Computed values

rev-vdW-DF2 predicts that Pd7Al (space group Fm-3m) has a DOS within ~0.2 eV of E_F of 1.367 states/eV per atom.
r2SCAN+rVV10 gives Y2AsBi (space group P4/mmm) a DOS within ~0.2 eV of E_F of 0.083 states/eV per atom.